{"formula": "monoclinic hafnium oxide", "case": "vacancy-Al pair (V_O–Al_Hf), charge -1, on the O site with 4 Hf at 2.14 to 2.25 Å, atom: Hf with 6 O at 2.06 to 2.24 Å, 2.1 Å from the defect", "xc": "HSE06 ΔSCF on r²SCAN geometries", "remark": "such values missed their lab check, which had only other elements; the frozen core may make Hf's shifts 10 to 20% too large", "Hf 4f core-level shift (CLS) referenced to the ideal bulk crystal [eV]": -1.02}
{"formula": "amorphous HfO₂ film on amorphous In₃GaZn₂O₈", "case": "Hf atom (bonded to 5 O at 1.90 to 2.10 Å; 4.5 Å from the defect's centre; 1.6 Å into the amorphous HfO2 from the interface) at an O vacancy with added H (charge +3; 0.3 Å into the amorphous HfO2 from the interface) in a stack", "xc": "HSE06 ΔSCF", "remark": "atoms' shifts narrowly missed their lab check; one small model of the interface; includes a wider rearrangement of the stack; atoms move off their sites; the passivant doesn't stay bonded at the defect; the frozen core made Hf's shifts 21% too large in test molecules", "Hf 4f core-level shift relative to the same atom in the defect-free structure [eV]": 0.79}
{"formula": "(001)-oriented monoclinic HfO₂ on amorphous SiO₂", "case": "Hf atom (bonded to 6 O at 1.95 to 2.27 Å; 2.3 Å from the defect's centre; 1.4 Å into the monoclinic HfO2 from the interface) at an O vacancy (charge +2; 1.5 Å into the monoclinic HfO2 from the interface) in a stack", "xc": "PBEsol ΔSCF on HSE06 geometries", "remark": "atoms' shifts narrowly missed their lab check; one small model of the interface; the frozen core made Hf's shifts 21% too large in test molecules", "Hf 4f core-level shift relative to the same atom in the defect-free structure [eV]": 0.80, "Hf 4f initial-state shift referenced to the same atom without the defect [eV]": 0.83, "Hf 4f ΔBE, final-state part (with defect minus without, same atom) [eV]": -0.03}
{"formula": "HfZrO4", "sg": "Pc", "case": "C on O's site next to N on O's site, polar orthorhombic phase, Hf and Zr in alternate (001) planes, charge +3, on the O site with 2 Hf at 2.04 to 2.13 Å and 1 Zr at 2.17 Å and the O site with 2 Hf at 2.13 to 2.25 Å and 2 Zr at 2.13 to 2.26 Å, atom: Hf with 5 O at 2.05 to 2.14 Å, 1 N at 2.22 Å and 1 C at 2.32 Å, 2.2 Å from the defect", "xc": "HSE06 ΔSCF on r²SCAN geometries", "remark": "such values missed their lab check, which had only other elements; the frozen core may make Hf's shifts 10 to 20% too large", "Hf 4f core-level shift (CLS) referenced to the ideal bulk crystal [eV]": 0.09}